Calculated properties

NiAs-type NiPo was studied in PBEsol+DMFT at 600 K with a fixed double counting, paramagnetic, where its paramagnet's gap by DMFT equals 0.0 eV, its mass enhancement by DMFT equals 1.3, its electronic heat capacity coefficient γ by DMFT, per formula unit equals 3.6 mJ/(mol K²), its largest instantaneous local moment along one axis by DMFT equals 0.95 μB and its paramagnet's largest lasting local moment along one axis by DMFT equals 0.1 μB.
Ac3O4N3 [Cmmm] was studied in r²SCANh, where its energy of formation equals -2.5 eV per atom.
Within DFT-PBE, SiAs2O5 [P-42_1m] is found to have an energy of formation of -1.7 eV per atom.
the cobalt rhenium oxide Co2ReO6 [P4_2nm] was studied in r²SCAN+U, where its density equals 7.36 g/cm³ and its energy above competing phases equals 115 meV/atom.
CuAlGeS4 [Imma] was studied in DFT-r2SCAN, where its shear modulus equals 48 GPa and its Young's modulus equals 124 GPa.
the gadolinium palladium oxide Gd2PdO4 [I4/mmm] was studied in r²SCAN+rVV10, where its density equals 8.73 g/cm³, its energy above competing phases equals 77 meV/atom, its cohesive energy equals 6.32 eV/atom and its states at Fermi level equals 0.25 per eV per atom.
LiCu2PS4 [I-4] (no spin) was studied in DFT-r2SCAN, where its volume equals 18 Å³ per atom.
Within r²SCAN+U, the calcium nickel oxide CaNi2O4 [P2_1/m] is found to have a largest atomic moment of 1.65 μB, a magnetisation of 0.00 T and a lead of parallel spins over the best other order of -2.6 meV per magnetic atom.
Within r²SCAN+rVV10, Cs3I3O8 [Cm] is found to have a volume of 21 Å³ per atom.
Within DFT-HSE06, As2O2Cl6 [P2_1/c] is found to have a theoretical band gap of 4.1 eV.
the Sc-Pt-Cu compound ScPtCu [P4/nmm] was studied in DFT-r2SCAN, where its volume equals 17 Å³ per atom.
In experiments on Ca3V2O8 (R3c), the formation enthalpy is -3777.9 kJ/mol (298 K). Within r²SCAN+U, Ca3V2O8 [R-3m] is found to have an energy of formation of -3.0 eV per atom.